Compound  System  Method  Remark  ⁷¹Ga NMR quadrupolar coupling parameter C_Q [MHz]
amorphous oxide of In and Ga in the atomic ratio 1:2  Ga atom (bonded to 4 O at 1.82 to 1.90 Å), defect-free, quenched sample 3  HSE06 on r2SCAN geometries  such values missed their lab check; a learned potential made the glass  11.2